* Sc3Ir2Cu(110) (P4/mmm), 6.7 Å slab: HSE03+SOC DOS within ~0.2 eV of EF 0.565 states/eV per atom
* SrNi2In2(001) (C2/m), 9.6 Å slab: r2SCAN+rVV10 (remark: doubtful) DOS within ~0.2 eV of EF 0.736 states/eV per atom
* CoGa2(100) (I4/mmm), 5.9 Å slab: DFT (r2SCAN) DOS within ~0.2 eV of EF 0.585 states/eV per atom
* Zr6VGa2 (P-62m): hybrid DFT (HSE06) DOS within ~0.2 eV of EF 0.657 states/eV per atom
* AuCu8 (I4/mmm): hybrid DFT (HSE06) DOS within ~0.2 eV of EF 0.222 states/eV per atom
* Co2PtNi4(010) (Imm2), 7.0 Å slab: DFT (r2SCAN) DOS within ~0.2 eV of EF 1.042 states/eV per atom, spin polarization near EF -71.95 %, maximum spin magnetic moment on a single atom 2.097 Bohr magnetons
* YSi2 (P6/mmm), (10-11) surface, 7.8 Å film: DFT (PBEsol) (remark: doubtful) DOS within ~0.2 eV of EF 0.344 states/eV per atom
* Y6PdCu5(010) (Cmmm), 14.6 Å slab: hybrid DFT (HSE06) DOS within ~0.2 eV of EF 0.597 states/eV per atom
* Ru4Ni(010) (Immm), 3.7 Å slab: DFT (r2SCAN) DOS within ~0.2 eV of EF 1.671 states/eV per atom
* elemental gallium(010) (Cmcm), 4.0 Å slab: hybrid DFT (HSE06) (remark: doubtful) DOS within ~0.2 eV of EF 0.637 states/eV per atom
* Hf2TiN (Immm): TASK DOS within ~0.2 eV of EF 0.422 states/eV per atom, ⟨vF⟩ 4.227 10⁵ m/s
* ZrAgAl, (001) slab, approximately 11 Å thick, indexed in the ordered unit cell, with Cu on the outermost Ag sites: HISS+SOC DOS within ~0.2 eV of EF 0.354 states/eV per atom
* TiV2Ru (F-43m): DFT (LDA) DOS within ~0.2 eV of EF 1.153 states/eV per atom, ⟨vF⟩ 3.782 10⁵ m/s
* LaAuGaAl2 (Imm2): WC DOS within ~0.2 eV of EF 0.266 states/eV per atom
* Ti2TaAl3 (Cmmm): optB88-vdW DOS within ~0.2 eV of EF 0.661 states/eV per atom
* LaFeCN (P4/nmm), (100) surface, 9.0 Å film: MS1 DOS within ~0.2 eV of EF 0.454 states/eV per atom
* V3Al(010) (Cmmm), 6.4 Å slab: DFT (r2SCAN) DOS within ~0.2 eV of EF 0.940 states/eV per atom
* RhZn2Ga(010) (P2_1/m), 6.2 Å slab: DFT (PBEsol) DOS within ~0.2 eV of EF 0.523 states/eV per atom
* CoNi3Cu2(100) (Pmn2_1), 6.2 Å slab: HSE03 DOS within ~0.2 eV of EF 0.264 states/eV per atom, spin polarization near EF -4.49 %, maximum spin magnetic moment on a single atom 2.094 Bohr magnetons
* NbIr2(001) (I4_1/amd), 18.0 Å slab: LDA (VWN) DOS within ~0.2 eV of EF 0.643 states/eV per atom
* GdPdIn(10-10) (P-62m), 19.7 Å slab: DFT (r2SCAN) DOS within ~0.2 eV of EF 0.627 states/eV per atom, spin polarization near EF 8.22 %, maximum spin magnetic moment on a single atom 7.292 Bohr magnetons
* WMoSiGe3(010) (Cm), 9.8 Å slab: hybrid DFT (HSE06) DOS within ~0.2 eV of EF 0.449 states/eV per atom
* La3Ni7Cu2 (C2/m), (100) surface, 8.2 Å film: hybrid DFT (HSE06) DOS within ~0.2 eV of EF 0.428 states/eV per atom
* YbFe4Ge2(100) (P4_2/mnm), 10.6 Å slab: HSE03 DOS within ~0.2 eV of EF 0.538 states/eV per atom, spin polarization near EF -29.04 %, maximum spin magnetic moment on a single atom 2.915 Bohr magnetons
* LaRhIn2(001) (Cmcm), 7.9 Å slab: DFT (PBEsol) DOS within ~0.2 eV of EF 0.726 states/eV per atom
* Hf2Zr2CN(100) (Cmmm), 3.8 Å slab: r2SCAN+SOC DOS within ~0.2 eV of EF 0.951 states/eV per atom
* gamma-lithium iron dioxide(001), 8.1 Å slab: DFT (LDA) DOS within ~0.2 eV of EF 0.547 states/eV per atom, spin polarization near EF -39.57 %, maximum spin magnetic moment on a single atom 3.450 Bohr magnetons
* TiPd5Cu2 (I4/mmm): hybrid DFT (HSE06) DOS within ~0.2 eV of EF 0.264 states/eV per atom
* Heusler HfPd2Sn (Fm-3m): HISS DOS within ~0.2 eV of EF 0.269 states/eV per atom, ⟨vF⟩ 6.903 10⁵ m/s
* TiPt4, (001) slab, approximately 14 Å thick, indexed in the ordered unit cell, with Au on the outermost Pt sites: DFT (LDA) DOS within ~0.2 eV of EF 0.795 states/eV per atom
* Ti2Cr2C3(001) (C2/m), 9.6 Å slab: DFT (LDA) DOS within ~0.2 eV of EF 0.953 states/eV per atom, maximum spin magnetic moment on a single atom 0.000 Bohr magnetons
* Pd3AgTe (P21/m): HISS DOS within ~0.2 eV of EF 0.250 states/eV per atom